1. In-Ga-Zn oxide (amorphous, 2:3:1 metal atomic ratio), In atom (neighbours O at 2.07, 2.09 and 2.12 Å; nearest metal Ga at 3.09 Å; 2.63 Å from the defect) with the most spin in its sphere at an O vacancy holding one H (charge 0; as H on metal; the missing O was bonded to 1 In and 2 Ga; nearest metals Ga at 1.8 Å, Ga at 2.0 Å, In at 2.5 Å, In at 2.6 Å and Ga at 3.5 Å): r²SCAN (remark: a learned potential made the glass; it may ionize in a larger cell; this form is never the stable one in HSE06) site-projected s spin magnetisation (PAW sphere) 0.152 electrons, p spin population ρp inside the atom's PAW sphere 0.049 electrons, d-orbital spin population in the atom's PAW sphere 0.002 electrons
2. otherwise clean GaN(10-10), reaction Ga(CH3)3(g) + NH2* → NH(Ga(CH3)2)* + CH4(g) (exchange with a surface group; the two bonds swap partners) at a surface Ga atom, a neighbouring N bears H, 1.32 nm² cell: HSE06-D3(BJ)//r²SCAN+rVV10 (remark: not checked against measurements) ΔE_ads before reaction (negative if bound) -1.76 eV, ΔE_rxn from the separated reactants to the separated products -1.56 eV, E(adsorbed products) − E(separated reactants), before desorption -1.93 eV, energy required to desorb the gaseous product 0.36 eV
3. amorphous Ga-Zn-O with Ga:Zn = 2:1, Zn atom (bonded to 4 O at 1.96 to 2.16 Å), defect-free, quenched sample 4: LAK on r²SCAN geometries (remark: such values missed their lab check; a learned potential made the glass; the sign means little, as η is near 1) ⁶⁷Zn quadrupolar coupling constant C_Q 17.5 MHz
4. (Ca, Zr) co-substituted perovskite BaTiO3 (1 Ca on Ba sites and 1 Zr on Ti sites per 8 formula units), one quasi-random cell, stress-free, space group R3m, pseudocubic axes a ≤ b ≤ c: r²SCAN+rVV10 (remark: not checked against measurements) unit cell parameter a 4.017 angstrom, b-axis length 4.017 angstrom, c lattice parameter 4.017 angstrom, cell volume per formula unit 64.81 Å3, average cation–anion–cation bond angle between linked octahedra 172.3 degrees, largest deviation of α, β or γ from 90° 0.2 degrees
5. H/Si(100)-(2×1) (1 ML, one H per dimer atom), O atom (in C5H12CuNO; bonded to C and Cu) of the adsorbed product of the step Si-H* + Cu(dmap)2 → Si-Cu(dmap)* + Hdmap (dmap = 1-dimethylamino-2-propoxo), coverage 0.85 per nm²: PBEsol ΔSCF on r²SCAN+rVV10 geometries (remark: not checked against measurements; the product may have lower forms) ΔEB(O 1s) relative to O bound to 2 H in H2O(g) -5.49 eV
6. the gas-phase dissociation Hf(iPr)(NMe2)3 → Hf(iPr)(NMe2)2 + NMe2: B2GP-PLYP-D3(BJ)//ωB97X-D3(BJ) (remark: not checked against measurements) bond cleavage energy at 0 K 4.37 eV
7. amorphous In-Zn-O with In:Zn = 5:1, In atom (bonded to 6 O at 2.12 to 2.37 Å) (the higher in coupling of 2 such), defect-free, quenched sample 4: LAK on r²SCAN geometries (remark: such values missed their lab check, which had only other elements; a learned potential made the glass) ¹¹⁵In NMR quadrupolar coupling parameter C_Q 82 MHz
8. hydroxylated α-cristobalite SiO2(101) (single silanols, 4.9 OH/nm²), band of the symmetric Al-C stretch of CH3 bonded to Al (mixed with the rock of CH3 bonded to Al; the higher in wavenumber of 2 such; one mode per cell) at the reacting site after the step O-SiMe3* + Al2Me6 → O-Al2Me5* + SiMe4 (earlier: SiMe3(NMe2) binds at O-H and loses NMe2 as HNMe2), 1.6 nm² cell: r²SCAN+rVV10 (remark: the product may have lower forms) bond length averaged over the stretching bonds 1.964 angstrom, longitudinal Cartesian force constant between the bonded atoms 11.8 eV/Å², portion of the band attributable to the stated motion 44 %
9. tetragonal SrTiO3 (I4/mcm), Ru on Ti's site, charge +1, spin 3/2, about C1 symmetry, nucleus: O with 1 Ru at 1.90 Å, 1 Ti at 2.09 Å and 2 Sr at 2.72 Å, 1.9 Å from the atom with the most spin: HSE06 (remark: some of the distortion may be the host's own) ¹⁷O principal hyperfine coupling constant (smallest in magnitude) 6.58 MHz, oxygen-17 hyperfine interaction tensor eigenvalue with the middle absolute value -9.07 MHz, largest-magnitude principal value of the ¹⁷O hyperfine tensor -10.2 MHz, core-polarization contribution to the ¹⁷O isotropic hyperfine coupling constant 7.67 MHz
10. amorphous In-Ga-Zn oxide (In:Ga:Zn = 1:2:1), O atom (bonded to 1 In and 2 Ga at 1.86 to 2.08 Å), defect-free, quenched sample 6: LAK on r²SCAN geometries (remark: such values missed their lab check; a learned potential made the glass) NQCC C_Q for ¹⁷O 4.32 MHz
11. interstitial H in amorphous In-Si-Zn oxide (In:Si:Zn = 3:1:2), mean over samples, Fermi level at the conduction band minimum, against ½H2: HISS (remark: a learned potential made the glass; the activation energy is too high, to judge by measurements on In-Ga-Zn oxides) E_form,min + E_mig (long-range), charge +1 0.59 eV
12. bare Ir(111), band of the skeletal bend at CH bonded to two C and Ir (mixed with the bend of IrH bonded to 9 Ir; the 3rd highest in wavenumber of 3 such; 2 modes per cell) at the reacting site before the step C5H5* + H* → CpH (earlier: CpH dissociates at a bond to H), 1.0 nm² cell: r²SCAN+rVV10 (remark: such values missed their lab check in r2SCAN+rVV10) lower end of the band's harmonic frequency range 403 1/cm, ω_harm (highest mode of the band) 426 1/cm